* Mg₁₁Y (I4₁/amd, no. 141): r2SCAN interband ε2 (0.5 eV) 123, interband ε2 (0.75 eV) 87, interband ε2 (1 eV) 84, interband ε2 (1.25 eV) 62, interband ε2 (1.5 eV) 42, interband ε2 (2 eV) 19
* Ga₃NiCa₃Si₂ (P6̄2m, no. 189): r2SCAN interband ε2 (3 eV) 16, interband ε2 (5 eV) 5.9
* Sc2RhPt3Si4 (P-4m2): r2SCAN interband ε2 (0.5 eV) 30, interband ε2 (0.75 eV) 17, interband ε2 (1 eV) 17, interband ε2 (1.25 eV) 23, interband ε2 (1.5 eV) 21, interband ε2 (2 eV) 15
* Sr2Pt4GaSi3 (P-4m2): r2SCAN interband ε2 (3 eV) 7.2, interband ε2 (5 eV) 5.4
* Pd9Zn2Sb (P4/mmm): r2SCAN interband ε2 (0.5 eV) 68, interband ε2 (0.75 eV) 56, interband ε2 (1 eV) 42, interband ε2 (1.25 eV) 35, interband ε2 (1.5 eV) 37, interband ε2 (2 eV) 23
* Ga₂Mg₃La (Immm, no. 71): r2SCAN interband ε2 (0.5 eV) 42, interband ε2 (0.75 eV) 35, interband ε2 (1 eV) 35, interband ε2 (1.25 eV) 37, interband ε2 (1.5 eV) 37, interband ε2 (2 eV) 31
* MnRhGa2 (P4/mmm): r2SCAN interband ε2 (3 eV) 12, interband ε2 (5 eV) 10
* Al₁₂Zn₃Ge (P4/mmm, no. 123): r2SCAN interband ε2 (3 eV) 7.9, interband ε2 (5 eV) 1.5